| Compound | System | Method | Remark | Result |
|---|---|---|---|---|
| one He atom on free-standing monolayer 1T-HfS2 with one S vacancy in the upper face | TS geometry for crossing the membrane | HSE06-D3(BJ) on r²SCAN+rVV10 geometries | - | theoretical E_gap(Γ) for a sheet supercell of 47 atoms 0.36 eV |
| low-density amorphous InGaZnO4 (5.24 g/cm³) | In atom (bonded to 4 O and 1 H; to 5 O without the defect; 1.78 Å from the defect) at an O vacancy holding one H (charge -1; as H on metal; the missing O was bonded to 1 Ga and 2 Zn; nearest metals Zn at 1.3 Å, Zn at 1.6 Å, Ga at 1.7 Å, In at 3.1 Å and Zn at 3.5 Å) | LAK on r²SCAN geometries | such values missed their lab check, which had only other elements; a learned potential made the glass; metals trap two of the electrons, and in HSE06 such forms are almost never as stable as charge +1; the sign means little, as η is near 1 | ¹¹⁵In quadrupolar coupling constant C_Q 206 MHz |
| gas-phase reaction InMe2(NH2) → InMe(NH2) + Me | - | CCSD(T)//PBE0-D3(BJ) | not checked against measurements | enthalpy of bond dissociation at 298 K 267.9 kJ mol⁻¹ |
| gas-phase dissociation TiCl4(OMe2)⁺ → TiCl3(OMe2)⁺ + Cl | - | ωB97M-V//ωB97X-D3(BJ) | not checked against measurements | dissociation energy D_0 0.59 eV |
| [Cd(C6H5N3)(H2O)5]²⁺(aq) | octahedral, singlet, ligand bound by 1 ring N, protonated at ring N; ligand, in any protonation state: benzotriazole | B3LYP-D4/C-PCM with no outer waters | - | Cd–N(ring) bond length 2.292 angstrom; shortest Cd–O(aqua) bond length 2.340 angstrom; longest Cd–OH2 bond length 2.388 angstrom |
| germanium dangling bond back-bonded to three germanium atoms near the interface of GeO2 with Ge(001) | 0.9 Å into the Ge from interface 1, total charge 0, reaction: Ge-H + H′2 → Ge-H′ + HH′ | r²SCAN + harmonic transition-state theory | one path at one site in one model; only H's modes are counted; no tunnelling; not checked against measurements | forward H/D kinetic isotope effect at 125 °C 3.2; forward H/D kinetic isotope effect at 400 °C 2.5; factor by which the reverse reaction is faster with hydrogen than with deuterium at 125 °C 2.9; factor by which the reverse reaction is faster with hydrogen than with deuterium at 400 °C 2.4 |
| disordered RuO2 layer on Ru(0001), with 3.8 OH per nm² (a model of ruthenium's native oxide) versus amorphous SiO2 with 4.1 OH per nm² | initial uptake of tricarbonyl(trimethylenemethane)ruthenium after the inhibitor butanethiol (100 Pa; a full layer wherever it stays), precursor pressure of 10 Pa | transition-state theory on optB88-vdW//r²SCAN+rVV10 (no better than guessing on published processes) | r2SCAN+rVV10 missed its lab check on sticking probabilities; first steps on ideal surfaces, not a film's selectivity; one patch of a glass that a learned potential made; the reference surface relaxed to a lower form; the slab has a lower form; this approach missed its lab check on selectivity; uptake on oxidised Ru may be too low | log10 of the uptake rate on oxidised Ru over that on SiO2 at 150 °C -13.6 |
| W (110), bare | pentakis(dimethylamido)tantalum adsorbed on a full inhibitor layer of bis(dimethylamino)dimethylsilane (bound by SiMe2(NMe2)2 → SiC4H12N* + C2H6N*; 1.3 per nm²), less one molecule per cell,, 1.48 nm² periodic slab model | transition-state theory on r²SCAN+rVV10 | not checked against measurements; with estimated vibrations | k_B T² d ln k_des/dT for molecular desorption at 250 °C 1.12 eV; log10 of the prefactor of molecular desorption in s⁻¹ at 250 °C 19.6; log10 of the molecular desorption rate constant in s⁻¹ at 150 °C 6.3; log10 of the molecular desorption rate constant in s⁻¹ at 250 °C 8.8; log10 of the molecular desorption rate constant in s⁻¹ at 350 °C 10.5 |